LAK gives the C_O substitutional defect in the Ti$_3$AlC(001)/m-HfO$_2$(001)/Ti$_3$AlC(001) heterostructure (9.2 Å from the electrode's outer plane at interface 1, in the monoclinic HfO2, at a site bonded to 3 Hf, 7.5×10¹³ per cm²) (remark: one site in one model; includes a wider rearrangement of the stack; a lone defect's would differ; far spins add noise; not checked against measurements) a formation energy E$_{form}$ at the metal electrode's Fermi level (chemical potentials from graphite and the O$_2$ molecule) of 6.48 eV.